| Formula | Symmetry | System | Method | Remark | Result |
|---|---|---|---|---|---|
| self-trapped holes (a peroxide at charge +2) in amorphous InGaZnO4 (cooled at 3 K/ps) | - | on atoms within a few Å of an O site at the top of the valence band, originally bonded to Zn at 1.86 Å, In at 2.03 Å, In at 2.10 Å | r2SCAN | a learned potential made the glass; not checked against measurements, and a related check on crystals missed; a single hole may be bound too weakly; one site in one model; the holes would rather be in the valence band | Ec − ε(1+/0) 1.51 eV; ε(1+/0) − Ev -0.07 eV |
| gaseous TiHF | - | name: fluorohydridotitanium | r2SCAN-D4//ωB97X-D3(BJ) | not checked against measurements | ionization energy without geometry relaxation 7.88 eV; IP_ad 7.64 eV; electron affinity (vertical) 0.63 eV |
| freestanding (101)-oriented tetragonal ZrO2 (P42/nmc) thin film with a thickness of 5 cation layers | - | Miller indices referred to a 3.6 × 3.6 × 5.2 Å cell, 6 H2O adsorbed per 45 Å² surface cell on each side | r2SCAN on r2SCAN+rVV10 geometries | not checked against measurements | relative energy ΔE taking the bulk m-phase (P21/c) and isolated H2O at 0 K as zero -152.4 meV per cation; parent bulk phase energy with the monoclinic (P21/c) bulk set to zero 79.8 meV per cation |
| bare monoclinic HfO2(001) | - | surface O atom (bonded to 2 Hf, and to B of the adsorbate; 0.1 Å below the adsorbate-free surface's top heavy atom; one of 2 alike) beside reacted BCl3 (split into BCl2 (on Hf and O) and Cl (on Hf)), coverage 0.95 per nm² | r2SCAN ΔSCF on r2SCAN+rVV10 geometries | its lab check passed, but had no case like this; the surface is metastable, as it has a lower form; other products may be lower | oxygen 1s ionisation energy referred to the adsorbate-free surface's vacuum level after calibration against a single measured line 536.73 eV; ΔEB(O 1s) relative to the substrate line 0.68 eV; initial-state term of ΔEB(O 1s) relative to the substrate line 0.05 eV; O 1s final-state shift vs. the substrate line 0.63 eV |
| gas-phase dissociative ionization e⁻ + SnMe(NH2)3 → SnMe(NH2)2⁺ + NH2 + 2 e⁻ | - | - | PBE0-D3(BJ)//ωB97X-D3(BJ) | not checked against measurements | thermochemical onset at 0 K 9.33 eV |
| aqueous [Ni(C2H7O7P2)(H2O)5]⁺ | - | octahedral, triplet, ligand bound by 1 phosphoryl O, protonated at alcohol O and phosphoryl O ×3; ligand, in any protonation state: 1-hydroxyethane-1,1-diphosphonate | ωB97M-V/SMD//B3LYP-D4 with no outer waters | - | energy of the highest occupied molecular orbital -10.136 eV; LUMO level (possibly a diffuse orbital) 0.467 eV; implicit solvation energy -423.1 kJ mol⁻¹; dipole moment about the center of mass 20.80 D |
| gas-phase reaction MoHCp(CO)3 → MoHCp(CO)2 + CO | - | - | r2SCAN-D4//PBE0-D3(BJ) | the same calculation in ωB97M-V missed its lab check; a ground state's spin is unsure | reaction enthalpy ΔrH at T = 298 K 235.9 kJ mol⁻¹ |
| solid Al(PMe3)Cl3 | - | molecular crystal, space group P21/m, 2 formula units per primitive cell | rev-vdW-DF2 | - | density 1.525 g/cm³; unique-axis length 10.197 Å; wavenumber of the lowest-lying optical phonon at the Brillouin zone center 41 1/cm |
| bare Ru(0001) | - | band of the wag of NH2 bonded to N and Ru (one mode per cell) at the reacting site after the step N2H4 → NHNH2* + H* (N2H4 dissociates at a bond to H), 1.0 nm² cell | PBEsol | such values missed their lab check in r2SCAN+rVV10; the product may have lower forms | harmonic vibrational frequency 1021 1/cm |
| Y single atom + V_S(top) in free-standing 1H-WS2 monolayer | - | landing site for approach from below | r2SCAN+rVV10 | - | q_Bader(Y) 1.35 e; Hirshfeld magnetic moment of Y 1.01 μB; net magnetic moment (spin) 3 μB; shortest Y-S distance 2.59 Å; shortest Y-W distance 3.37 Å |
| wurtzite BeO, 180° domain wall, (31-40) wall plane | - | IDB* model, kink interval 3½ cells, step mechanism: kink motion | HSE06 on r2SCAN+rVV10 geometries | not checked against measurements; small changes of the gap are unreliable | calculated band-gap energy (of a single domain, on the supercell's k-mesh) 9.65 eV; calculated band-gap energy (with the walls, on the supercell's k-mesh) 9.56 eV; VBM shift relative to a single domain 0.07 eV; Ec − Ec(single domain) -0.02 eV |
| single F-for-O substitution in an amorphous oxide with cation composition In:Ga:Zn = 1:3:6 | - | site: O, original bonds: O–Ga 1.82 Å, O–Ga 1.90 Å, O–Zn 2.02 Å | HSE06 (relaxed in HSE06) | a learned potential made the glass; not checked against measurements; one site in one model; a lower form of another sort isn't counted | Ec − ε(1+/1-) -0.50 eV |
| isolated Zn atom dissolved in sp²-bonded a-BN | - | charge q = +2, EF − E_VBM = Eg/2, mean of the per-cell minimum-energy sites | PBEsol on r2SCAN geometries | not checked against measurements; the glass is a bond-switching model; the glass settled further in some cells | dissolution energy relative to bulk Zn 1.47 eV; solution energy relative to an isolated Zn atom -0.11 eV |
| sigma-5 (210)[001] symmetric tilt grain boundary in fcc Rh with Sn impurity | - | solute concentration at the boundary of 1 atom/0.81 nm² | r2SCAN | this method missed its lab check | lowest segregation energy, referenced to a substitutional site in bulk Rh (negative values favour segregation) -0.60 eV |
| amorphous 3:2:1 indium-gallium-zinc oxide | - | O atom (bonded to 2 In and 2 Zn; to 3 In and 2 Zn without the defect; 3.13 Å from the defect) at interstitial H (charge -1; as a hydroxyl; nearest metals Ga at 2.3 Å, Zn at 2.5 Å, Ga at 2.6 Å, In at 2.8 Å and In at 2.8 Å) | LAK on r2SCAN geometries | such values missed their lab check; a learned potential made the glass; metals trap two of the electrons, and in HSE06 such forms are almost never as stable as charge +1; includes a lasting rearrangement of the glass | ¹⁷O quadrupolar coupling constant C_Q 1.92 MHz |
| Ge(001)-(2×1):Br | - | reaction H(g) + Br* → HBr(g) (abstraction by a radical) at a surface Ge atom, in-plane supercell area 2.56 nm² | RPBE//r2SCAN+rVV10 | not checked against measurements | E_ads before reaction (negative = bound) 0.09 eV; energy of reaction between isolated reactants and isolated products -1.22 eV; reaction energy ΔE, separated reactants → adsorbed products (before desorption) -1.19 eV; energy required to desorb the gaseous product -0.03 eV |
| TiN(001)/a-Al2O3/TiN(001) stack with 5.2 extra O atoms per nm² | - | O atom (bonded to 2 Al at 1.83 to 1.91 Å and 1 Y at 2.26 Å; bonded to the added Y; 4.2 Å into the amorphous Al2O3 from the electrode's outer plane) at Y on Al's site (3.6 Å into the amorphous Al2O3 from the electrode's outer plane) in a stack | LAK ΔSCF on r2SCAN geometries | atoms' shifts narrowly missed their lab check; one small model of the interface; the stack has a lower, rebuilt form; includes a wider rearrangement of the stack; atoms move off their sites | defect-induced shift in the O 1s binding energy of the same atom -0.11 eV |
| elementary step CCHCHCHC* + O* → CCHCCHC* + OH* on Co(0001) | - | - | harmonic transition-state theory on rev-vdW-DF2 | this method missed its lab check on barriers | log10 of the forward rate coefficient in s⁻¹ per surface site at 200 °C, for unit coverages of the reactants -4.5; log10 of the forward rate coefficient in s⁻¹ per surface site at 300 °C, for unit coverages of the reactants -1.5; log10 of the forward rate coefficient in s⁻¹ per surface site at 400 °C, for unit coverages of the reactants 0.6; log10 of the reverse rate constant in s⁻¹ at 300 °C, per site at unit coverages 5.2 |
| the reaction CH3CH2C* → CH3CHC* + H* on Ru/Si-terminated CsCl-type RuSi(110) | - | - | harmonic transition-state theory on r2SCAN+rVV10//rev-vdW-DF2 | the same calculation in rev-vdW-DF2 missed its lab check on barriers | 200 °C forward rate constant, log10(k/s⁻¹) 10.4; 300 °C forward rate constant, log10(k/s⁻¹) 10.8; 400 °C forward rate constant, log10(k/s⁻¹) 11.1; log10 of the reverse rate constant in s⁻¹ at 300 °C, per site at unit coverages 9.5 |
| gas-phase dissociative ionization e⁻ + InF3(NCMe) → InF3⁺ + MeCN + 2 e⁻ | - | NCMe: acetonitrile | B2GP-PLYP-D3(BJ)//ωB97X-D3(BJ) | not checked against measurements | thermochemical onset at 0 K 14.33 eV |
| amorphous In-Ga-Zn oxide (In:Ga:Zn = 1:1:2) | - | O atom (bonded to 2 In and 2 Zn at 1.95 to 2.14 Å), defect-free, quenched sample 1 | LAK on r2SCAN geometries | such values missed their lab check; a learned potential made the glass | ¹⁷O quadrupolar coupling constant C_Q -1.79 MHz |
| amorphous 4:1:1 indium-gallium-zinc oxide | - | O atom (bonded to 1 In, 1 Ga and 2 Zn; 3.58 Å from the defect) at an O vacancy (charge 0; the missing O was bonded to 3 In and 1 Zn; nearest metals In at 1.9 Å, In at 2.0 Å, In at 2.4 Å, Zn at 2.7 Å and Ga at 3.6 Å) | r2SCAN | such values missed their lab check; a learned potential made the glass; it may ionize in a larger cell | ¹⁷O quadrupolar coupling constant C_Q -3.06 MHz; ηQ 0.53 |
| a-Al2O3 (7.2 OH/nm²) | - | reaction O-H* + MoOCl4 → O-MoOCl3* + HCl at a full inhibitor layer of bis(dimethylamino)dimethylsilane (bound by SiMe2(NMe2)2 + H* → SiC4H12N* + C2H7N; 1.8 per nm²), less one molecule per cell,, in-plane cell area 1.11 nm² | rev-vdW-DF2//r2SCAN+rVV10 | not checked against measurements; one patch of a glass that a learned potential made; the slab has a lower form | energy of the transition state with respect to the separated reactants -0.76 eV; ETS − EIS, with the adsorbed state as initial state (IS) 0.00 eV; ΔE‡ shift of the TS level by the inhibitor (inhibited − uninhibited, best site on each) 0.23 eV |
| amorphous SiO2 capped with amorphous HfO2 | - | O atom (bonded to 1 H at 0.96 Å, 1 Si at 1.71 Å and 1 Hf at 2.24 Å; bonded to the added H; 1.8 Å into the amorphous SiO2 from the interface) at interstitial H (charge +1; 2.3 Å into the amorphous SiO2 from the interface) in a stack | r2SCAN ΔSCF on HSE06 geometries | atoms' shifts narrowly missed their lab check; one small model of the interface; includes a wider rearrangement of the stack; atoms move off their sites; includes this model's interface dipole | core-level shift (CLS) of O 1s from its mean binding energy inside the pristine (defect-free) amorphous HfO2 3.60 eV |
| short-circuited SrVO3(001)/wurtzite AlN(0001)/SrVO3(001) capacitor with SrO-terminated electrodes | - | 8 cation planes thick, cubic perovskite SrVO3 strained to fit the film, single domain, planes counted from the interface that the polarization points away from | r2SCAN+rVV10 | not checked against measurements; an electrode reconstructed; an interface reacted | out-of-plane polar displacement of cations relative to anions in cation layer 1 0.83 Å; out-of-plane polar displacement of cations relative to anions in cation layer 2 0.50 Å; out-of-plane polar displacement of cations relative to anions in cation layer 3 0.50 Å; out-of-plane polar displacement of cations relative to anions in cation layer 4 0.50 Å; out-of-plane polar displacement of cations relative to anions in cation layer 5 0.50 Å; out-of-plane polar displacement of cations relative to anions in cation layer 6 0.50 Å |
| isolated system of one neutral carbon atom and one neutral lutetium atom | - | for the lowest-energy unrestricted determinant found | scalar-relativistic r2SCAN | - | twice the total spin projection (2S_z) at 0.6 Å 1; twice the total spin projection (2S_z) at 0.7 Å 1; twice the total spin projection (2S_z) at 0.8 Å 1; twice the total spin projection (2S_z) at 0.9 Å 1; twice the total spin projection (2S_z) at 1 Å 1; twice the total spin projection (2S_z) at 1.1 Å 1 |
| an isolated pair of neutral O and Sr atoms | - | lowest electronic state found, head-on collision, by centre-of-mass energy | scalar-relativistic Hartree-Fock | not checked against measurements | distance of closest approach at 3 eV 1.491 Å; distance of closest approach at 10 eV 1.295 Å; distance of closest approach at 30 eV 1.081 Å; distance of closest approach at 100 eV 0.851 Å; distance of closest approach at 300 eV 0.646 Å; distance of closest approach at 1000 eV 0.4282 Å |
| Cu | Fm-3m | interstitial B | LAK + defect scattering theory | - | specific residual resistivity (dilute limit) 5.11 μΩ cm per at.% |
| the reaction TaCp(CO)4* → Ta(CO)4* + (Cp)* on Si-terminated TaSi2(10-12) | - | - | harmonic transition-state theory on optB88-vdW//rev-vdW-DF2 | the same calculation in rev-vdW-DF2 missed its lab check on barriers; the surface itself rearranges; DFT didn't follow the whole path | 200 °C forward rate constant, log10(k/s⁻¹) 3.0; 300 °C forward rate constant, log10(k/s⁻¹) 4.9; 400 °C forward rate constant, log10(k/s⁻¹) 6.2; log10 of the reverse rate constant in s⁻¹ at 300 °C, per site at unit coverages -0.7; log10 of the fraction of gas-phase collisions with the surface that lead to reaction at 300 °C -4.6 |
| zinc blende BP | F-43m | substitutional Y on the B site | HSE06 | - | ε(1+/0) − Ev 0.84 eV; Ec − ε(1+/0) 1.12 eV |
| perovskite SrTiO3 with 1 Al for Ti and 1 F for O in 4 formula units | - | lowest arrangement found, stress-free, space group P4, pseudocubic axes a ≤ b ≤ c | PBEsol on r2SCAN+rVV10 geometries | not checked against measurements | average strontium Born charge along a 2.51 e; average Born effective charge of Sr along the b axis 2.51 e; site-averaged BEC of Sr along c 2.68 e; average titanium Born charge along a 6.52 e; average Born effective charge of Ti along the b axis 6.52 e; site-averaged BEC of Ti along c 5.94 e |
| an isolated pair of neutral Ni and Rh atoms | - | lowest electronic state found, relative to the separate atoms | scalar-relativistic CCSD(T) | not checked against measurements; less sure, as one determinant describes the pair poorly | interaction energy ΔE_int at 1.8 Å -0.594 eV |